| Crystal | Case | Functional | Remark | Migration energy E_m for motion along [-1-11] [eV] | E_m (⊥ [-1-11]) [eV] |
|---|---|---|---|---|---|
| single silicon adatom on the silicon/tantalum-terminated (101) face of CuAl2-structured Ta2Si | bulk-terminated, minimum-surface-energy termination | PBEsol | the same calculation in r2SCAN missed its lab check on pure metals' adatoms; this ideal face wouldn't be stable in equilibrium; the path runs obliquely to this direction | 2.22 | 2.22 |